compound; symmetry; system; lab value; theory; formation energy [eV per atom]
monoclinic BaBiO3; C2/m; -; -; r²SCAN+rVV10; -2.07
GaCdAgTe3; I-42d; -; -; r2SCAN; -0.41
HgC4F6; P-1; -; -; rev-vdW-DF2; -0.82
GaPd2Se; P21/m; no spin; -; r²SCAN+rVV10; -0.43
Be2PbK2F8; R-3m; -; -; r²SCAN+rVV10; -3.25
Cu3LaS3; R-3; -; -; r2SCAN; -1.03
marcasite-type NiSe2; Pnnm; -; NiSe2 (Pa-3): formation enthalpy -108.78 kJ/mol; r2SCAN; -0.32
CuInP2Se6; R-3; -; -; r²SCAN+rVV10; -0.30
Ba5As3; P63/mcm; -; -; r2SCAN; -1.27
Cd4Te3S; P-4m2; -; -; r²SCAN+rVV10; -0.56
NdCaNaF6; P3; -; -; r2SCAN; -4.07
Co9Zr2Hf; R-3m; -; -; r2SCAN; -0.16
Zn3Te2Se; Cc; -; -; HSE06; -0.69
spinel ZnIn2O4; Fd-3m; -; -; r²SCAN0; -1.79
CuY5Te4; I4/m; -; -; r²SCAN+rVV10; -1.30
BeZnSi2As4; I-4; -; -; r2SCAN; -0.28
GdRbSe2; R-3m; -; -; r2SCAN; -2.00
Zr3O2; R-3c; -; -; r2SCAN; -2.29
CuAu-ordered GaInP2; P-4m2; -; -; HSE06; -0.40
TaCrO4; P2/c; -; -; r²SCAN+U; -2.88
CrAg2F8; P-1; -; -; r2SCAN; -1.92
MnLaSbO6; P312; -; -; r²SCAN+U; -2.44
Pd2Te; Pnma; -; -; r²SCAN+rVV10; -0.31
Sc3Zn2Al; Cmmm; -; -; r2SCAN; -0.44
Nb4GaSe8; F-43m; -; -; r2SCAN; -0.97
Ag3Li; I4/mmm; -; -; r2SCAN; -0.12
InTh3; Pm-3m; -; -; r2SCAN; -0.22
NbI3Cl; C2/m; -; -; r²SCAN+rVV10; -0.80
TmZrN2; R-3m; -; -; r2SCAN; -2.07
zinc-blende SrSe; -; -; SrSe (Fm-3m): formation enthalpy -385.8 kJ/mol (298 K); r²SCAN+rVV10; -2.01
Ti2NbBi; P42/mmc; -; -; LDA; -0.12
GaPdZr4; I422; -; -; r2SCAN; -0.49